Simulation summary

AlGa2H3K3Sb3 (Cm) by hybrid DFT (HSE06) (remark: doubtful: it includes the strain energy of another functional's geometry) => excess enthalpy over a mechanical mixture of R3m KAlSbH and R3m KGaSbH 0.950 meV/atom